crystal, case, functional, remark, result
amorphous In-Ga-Zn-O (In:Ga:Zn = 3:1:2), "Ga atom (bonded to 5 O at 1.82 to 2.12 Å), quenched, defect-free, sample ID 1", r²SCAN with semicore states, such values missed their lab check; a learned potential made the glass, ⁷¹Ga quadrupole coupling constant (C_Q) -19.0 MHz
gaseous IrO4⁻, "triplet, anion of: iridium tetroxide", ωB97X-D3(BJ), -, Ir Hirshfeld charge 0.66 e; Hirshfeld (stockholder) charge of each O atom -0.41 e; net Hirshfeld spin population at the Ir site 0.87; Hirshfeld spin population on each O atom 0.28
"freestanding HfO2 membrane with (112) faces and 16 cation layers, derived from the tetragonal P42/nmc polymorph", "3.6 x 3.6 x 5.2 Å reference cell for hkl, uncovered surfaces, symmetry kept fixed", r²SCAN+rVV10, not checked against measurements, bulk energy of the parent phase with respect to monoclinic P21/c bulk 127.8 meV per cation
gaseous SiF2(StBu), name: (tert-butanethiolato)difluorosilicon, ωB97M-V//ωB97X-D3(BJ), not checked against measurements, adiabatic electron affinity 2.34 eV
hydroxylated (-111) face of monoclinic-phase ZrO2 bearing 4.5 bridging OH groups per square nanometer, "surface O atom (bonded to Zr, and to Mo of the adsorbate; 0.8 Å above the adsorbate-free surface's top heavy atom) beside the adsorbed product of the step O-H* + MoO2Cl2 → O-MoO2Cl* + HCl, adsorbed at a surface density of 0.75 × 10¹⁴ per cm²", HSE06 ΔSCF on r²SCAN+rVV10 geometries, "its lab check passed, but had no case like this; the product may have lower forms", O 1s XPS peak position on a binding-energy scale zeroed at the adsorbate-free surface's vacuum level and calibrated with one measured line 535.53 eV; O 1s CLS relative to the substrate component 0.90 eV
gas-phase ion-pair formation e⁻ + SnH2Me → SnHMe⁺ (rearranged) + H⁻ + e⁻, -, PBE0-D3(BJ)//ωB97X-D3(BJ), not checked against measurements, reaction threshold energy from thermochemistry at 0 K 8.57 eV
clean (101)-oriented anatase-type TiO2 surface, "F atom (bonded to Ti of the surface) of reacted F2 (split into 2 × F (on Ti)), adsorbed at a surface density of 0.86 × 10¹⁴ per cm²", HSE06 ΔSCF on r²SCAN+rVV10 geometries, "its lab check passed, but had no case like this; other products may be lower", F 1s XPS peak position on a binding-energy scale zeroed at the adsorbate-free surface's vacuum level and calibrated with one measured line 689.44 eV
a-Al2O3 (7.2 OH/nm²), "pivalic acid adsorbed, 1.11 nm² supercell", transition-state theory on rev-vdW-DF2//r²SCAN+rVV10, not checked against measurements; includes a surface proton's move; one patch of a glass that a learned potential made; the slab has a lower form, Arrhenius activation energy of molecular desorption at 250 °C 1.37 eV; log10 k_des (k_des in s⁻¹) for desorption of the intact molecule at 150 °C 2.2; log10 k_des (k_des in s⁻¹) for desorption of the intact molecule at 250 °C 5.4; log10 k_des (k_des in s⁻¹) for desorption of the intact molecule at 350 °C 7.5; log10 k_des (k_des in s⁻¹) for desorption of the intact molecule at 450 °C 9.0